| compound | case | method | remark | number of contacts per unit area between film O and electrode Rh atoms [per nm²] | length of the shortest contact between oxygen in the film and rhodium in the electrode [Å] | mean interfacial bond length between film O and electrode Rh [Å] | number of contacts per unit area between film Hf and electrode Rh atoms [per nm²] | length of the shortest contact between hafnium in the film and rhodium in the electrode [Å] | mean interfacial bond length between film Hf and electrode Rh [Å] |
|---|---|---|---|---|---|---|---|---|---|
| a shorted capacitor of polar (Pca21) Hf0.5Zr0.5O2 (111) between Rh(111) electrodes | 6 cation planes thick, ordered alloy, fcc Rh strained to fit the film, abrupt single-domain model, polarization counted from cubic fluorite, with 1 O added for each outermost cation at its top interface, polarized away from the top interface, at the interface that the polarization points away from | r2SCAN+rVV10 | not checked against measurements; the film reconstructed here | 33.1 | 1.97 | 2.01 | 4.4 | 3.58 | 3.68 |